DFT results

At the DLPNO-CCSD(T)/CBS//B3LYP-D4 plus ωB97M-V/SMD solvation level, the wet-etch step in which aqueous HF2⁻ breaks the Si-O bond of the SiO2 cluster model Si(OSiH3)F2-OSiH3 (explicit solvation by 3 further H2O, 1 mol/L etchant, second pathway other than the lowest identified, proceeding associatively) (remark: this method missed its lab check) shows a Gibbs energy barrier at 25 °C (largest rise from the reactants or any minimum reached first) of 39.1 kJ/mol. At the LC-ωPBE-D3(BJ)/SMD//B3LYP-D4 level, aqueous-phase silicon–oxygen bond scission by HF in silicon oxynitride modeled as the Si(NHSiH3)(OSiH3)(OH)-OSiH3 cluster (3 added explicit waters, c(etchant) = 1 mol/L, along the associative path) (remark: this method missed its lab check) shows a Gibbs energy barrier at 25 °C (largest rise from the reactants or any minimum reached first) of 56.9 kJ/mol and a log10 of the Eyring rate per bond in s⁻¹ (25 °C, 1 mol/L of etchant) of 2.8.